Computed values

- Ga₆Te₃Se₂S, ultrathin sheet: PBE+D3(BJ) (remark: doubtful: it includes the strain energy of another functional's geometry) energy of mixing from Ga2TeSe and Ga2TeS as such sheets -1.812 meV/atom